Simulation summary

r²SCAN run on yttrium tantalum boride (YTa2B6) (space group P6/mmm) finished: interband ε2 (3 eV) = 13, interband ε2 (5 eV) = 7.8
HSE run on lithium cobalt iodide (Li2CoI4) (space group I-42m) finished: sizes of the largest moments within atomic spheres (Co) = 2.62 μB
r2SCAN+rVV10 run on C10H4N2S6 (space group P-1) finished: bulk over shear modulus = 1.65, longitudinal sound speed = 3.76 km/s, transverse sound speed = 2.18 km/s, mean sound speed = 2.42 km/s, Debye temperature = 300 K, minimum lattice thermal conductivity = 0.78 W/(m K)
r²SCAN run on intermetallic TiPt3Cu2 (space group Cmmm) finished: unscreened plasma energy of free electrons = 4.55 eV, least unscreened plasma energy over polarisations = 3.98 eV, sunlight absorbed by an opaque piece = 40 %, daylight through a 10 nm film = 12 %, width of hyperbolic range = 0.00 eV, mean interband ε2 from 800 to 2500 nm = 31
r2SCAN+rVV10 run on ordered K0.5Li0.5HgI3 (space group R-3) finished: electrons per atom (filled shells, K 3p) = 6.0, band centre from the valence band top (filled shells, K 3p) = -12.62 eV, electrons per atom (filled shells, Hg 5d) = 10, band centre from the valence band top (filled shells, Hg 5d) = -6.03 eV, electrons per atom (filled shells, I 5p) = 5.5, band centre from the valence band top (filled shells, I 5p) = -1.18 eV
r2SCAN+U+rVV10 run on CuFe2Cl6 (space group Cc) finished: volume = 23.9 Å³ per atom
r²SCAN run on SrGe(PO4)2 (space group C2/m) finished: hole mass (at 31° from c) = 1.4 m_e, hole mass (along b) = 1.4 m_e, hole mass (at 31° from the normal to the bc plane) = 22 m_e
HSE run on chalcopyrite magnesium germanium arsenide finished: calculated least direct gap = 1.51 eV, calculated band gap with spin-orbit coupling = 1.46 eV
r²SCAN run on tantalum iron aluminum carbide (Ta3FeAl2C) (space group Fd-3m) (remark: metallic, and in good metals electrons carry most of the heat) finished: bulk over shear modulus = 1.31, longitudinal sound speed = 6.08 km/s, transverse sound speed = 3.74 km/s, mean sound speed = 4.13 km/s, Debye temperature = 512 K, minimum lattice thermal conductivity = 1.3 W/(m K)
r2SCAN+rVV10 run on Li2HgCl4 (space group P-42m) finished: hole mass (in the ab plane) = 2.0 m_e, hole mass (along c) = 3.0 m_e
r²SCAN run on intermetallic In2Ga8Al (space group P4/mmm) finished: unscreened plasma energy of free electrons = 7.92 eV, least unscreened plasma energy over polarisations = 6.80 eV, lowest plasmon = 13.11 eV, plasmonic quality −ε1/ε2 at 633 nm = 1.3, sunlight absorbed by an opaque piece = 14 %, daylight through a 10 nm film = 11 %
r²SCAN run on rubidium sodium plutonium oxide (Rb3NaPu2O9) (space group P-3m1) finished: energy above hull = 48 meV/atom, cohesive energy = 4.65 eV/atom, density = 6.29 g/cm³, formation energy with spin-orbit coupling = -2.366 eV/atom
r2SCAN+rVV10 run on C44H24N4 (space group P-1) finished: hole mass (at 10° from a) = 5.3 m_e, hole mass (at 12° from [101]) = 16 m_e
r2SCAN+rVV10 run on thallium europium sulfide (TlEuS2) (space group R-3m) finished: width of hyperbolic range = 0.00 eV, mean interband ε2 from 800 to 2500 nm = 11
r²SCAN run on sodium yttrium ruthenium oxide (NaY2RuO6) (space group P21/c), ruthenium-99 Mössbauer spectra finished: isomer shift against Ru metal (Ru) = 0.09 mm/s, quadrupole coupling (Ru) = 0.18 mm/s, field gradient Vzz (Ru) = 2.39 ×10²¹ V/m², field gradient's asymmetry (Ru) = 0.99
r2SCAN+U run on Co6OF11 (space group Cm) finished: energy above hull = 25 meV/atom, density = 4.65 g/cm³
r²SCAN run on intermetallic Sr8GaSn2 (space group C2/m) finished: mean Bader charge (Sr) = 1.05 e, mean Bader charge (Ga) = -3.08 e, mean Bader charge (Sn) = -2.65 e
r²SCAN run on Li2CePuSe4 (space group P2/m) finished: net moment = 0.00 μB per atom
r²SCAN run on cesium thallium fluoride (CsTl3F6) (space group P21/c) finished: energy above hull = 17 meV/atom, cohesive energy = 3.42 eV/atom, density = 6.61 g/cm³, formation energy with spin-orbit coupling = -2.146 eV/atom
r²SCAN run on Sc4PS3 (space group I4/mmm) finished: bulk modulus = 104 GPa
r2SCAN+rVV10 run on mercury cadmium sulfide (HgCd2S3) (space group Cc) finished: shear modulus = 15.1 GPa, Young's modulus = 41.9 GPa, Poisson ratio = 0.39, density = 5.72 g/cm³, hydrostatic bulk modulus = 62.6 GPa, universal anisotropy index = 1.5
r²SCAN run on YNiIn2 (space group Cmcm) finished: interband ε2 (3 eV) = 15, interband ε2 (5 eV) = 8.3
r²SCAN run on cesium potassium calcium fluoride (Cs3KCa2F9) (space group P-3m1) finished: resistivity times mean free path along worst axis = 111 ×10⁻¹⁶ Ω m², spin polarisation of current = -100 %
r2SCAN with spin–orbit coupling run on rubidium silver titanium chloride (RbAgTiCl6) (space group P312) finished: valence spin splitting = 31 meV, valence spin splitting coefficient α = 0.13 eV Å, conduction spin splitting = 0.00 meV
r2SCAN+rVV10 run on BiCdSe2Br (space group C2/m) finished: field gradient Vzz (Bi) = -25.6 ×10²¹ V/m², field gradient's asymmetry (Bi) = 0.11, quadrupole coupling size (Bi) = 261 MHz, highest NQR line (Bi) = 43.5 MHz, field gradient Vzz (Br) = -14.7 ×10²¹ V/m², field gradient's asymmetry (Br) = 0.20
HSE run on gadolinium zirconium oxide (Gd4Zr3O12) (space group P-1) finished: calculated least direct gap = 5.68 eV
r2SCAN+rVV10 run on potassium neptunium plutonium sulfide (K4Np3PuS8) (space group R-3m) finished: energy of formation = -1.96 eV per atom
r²SCAN run on Ca3In4Sn (space group Cmcm) finished: field gradient Vzz (Sn) = -15.7 ×10²¹ V/m², field gradient's asymmetry (Sn) = 0.48
r²SCAN run on intermetallic La5CoZn2 (space group Pbam) finished: states at the Fermi level per eV per atom of its element (La 5d) = 1.13, states at the Fermi level per eV per atom of its element (La 4f) = 0.12, states at the Fermi level per eV per atom of its element (Co 3d) = 0.43, states at the Fermi level per eV per atom of its element (Zn 3d) = 0.014
r²SCAN run on intermetallic LaMg3Co8 (space group R3m) finished: net moment = 0.99 μB per atom
r²SCAN run on ordered SrIn0.5Ga0.5 (space group P21/m) finished: electrons per atom (filled shells, Ga 4p) = 2.8, band centre from the Fermi level (filled shells, Ga 4p) = -1.42 eV
r²SCAN run on hafnium nickel silicide (Hf3NiSi3) (space group C2/m) finished: states at the Fermi level per eV per atom of its element (Hf 5d) = 0.57, states at the Fermi level per eV per atom of its element (Ni 3d) = 0.38, states at the Fermi level per eV per atom of its element (Si 3p) = 0.094